Q: What does r²SCAN give for one Mo interstitial in FSG (SiOF) with 7% F (defect charge +1, EF at mid-gap, mean over cells (lowest-energy site in each)) (remark: not checked against measurements; the glass is a bond-switching model)?
A: The dissolution energy relative to bulk Mo is 4.26 eV and the solution energy relative to a free molybdenum atom is -1.35 eV.

Q: What does RPBE on r²SCAN geometries give for an Al-on-Mo substitution in hexagonal molybdenum monocarbide (#187) (rich limits from the elemental reference phases or the onset of spontaneous vacancy formation, neglecting secondary compound phases) (remark: not checked against measurements)?
A: The Al impurity formation energy in the Mo-rich limit, referenced to bulk Al is 2.73 eV and the Al impurity formation energy in the C-rich limit, referenced to bulk Al is 2.36 eV.